[HSE06@PBE] BaSnF6 (R-3): computed E_gap = 7.74 eV
[HSE06@PBE] InAl2PAs2 (I-4m2): computed lowest direct bandgap = 1.989 eV
[DFT-PBEsol] ordered Mg0.375Zn0.625O (Pm): unit-cell edge length a = 7.639 Å, b = 3.262 Å, lattice parameter c = 7.640 Å, ρ_calc = 4.620 g/cc, mean distance to the closest neighbouring atom = 1.969 Å, lattice parameter β (conventional cell) = 94.74 °
[PBE+U] Ca2MnGaO5 (Cc): unit-cell edge length a = 16.00 Å, b = 5.627 Å, lattice parameter c = 5.389 Å, lattice parameter β (conventional cell) = 109.7 °
[DFT-PBE] rocksalt SiC, uniaxially strained by +1.2% along [111]: min. optical phonon freq. at Γ (imag. as negative) = 365.8 1/cm
[EAM (force field)] Au2Pb (Fd-3m), +1% biaxial strain in the (001) plane (remark: without LO-TO splitting): highest-frequency Γ mode without LO–TO splitting = 125 1/cm
[HSE06@PBE] Sn2GeSiO8 (P2/m), +2.25% equibiaxial strain in (001), other strain components zero: computed E_gap = 2.33 eV
[DFT-r2SCAN] InFeO3 (R3c), spins ferromagnetic: DOS near E_F (about ±0.2 eV) = 0.366 states/eV per atom, spin polarization ratio near the Fermi energy = -35.13 %, largest atomic spin magnetic moment = 3.897 μB
[DFT-r2SCAN] Cu3In2AlO6 (C2/m) (remark: doubtful: it includes the strain energy of another functional's geometry): formation energy per atom = -1.63 eV/atom
[PBE+D3(BJ)] PtS2 (P-3m1): Voigt–Reuss–Hill shear modulus = 48.66 GPa, E_VRH = 115.3 GPa, C11 = 230.1 GPa, C12 = 65.62 GPa, C13 = 31.77 GPa, C33 = 38.24 GPa
[MACE-MPA-0+D3(BJ) (machine-learned potential)] Li2TaAsO6 (R-3): min. optical phonon freq. at Γ (imag. as negative) = -78.74 1/cm
[DFT (LDA)] Fe2CoPd (P-6m2): net spin moment = 1.79 μ_B/atom